Calculations on Li substituting for Mg in SrMg2Rh2 (I4/mmm) (1 in 10) with DFT-PBEsol yield a substitution energy of 0.99 eV. Calculations on a substitutional P impurity at the Se site (P_Se) in B4 MgSe (1 in 24) with DFT-PBEsol yield a substitution energy of 3.02 eV.